Calculated properties

Task: estimate the r2SCAN+rVV10 result for (Mg, Sn)-codoped w-GaN with Mg on 12.5% and Sn on 12.5% of cation sites (stress-free, one quasi-random Ga36Mg6Sn6N48 cell).
Answer: mean in-plane Born effective charge of N (plane normal to c) -2.63 e and mean transverse (Born) effective charge Z*$_T$ of N for displacement and polarization along c -2.77 e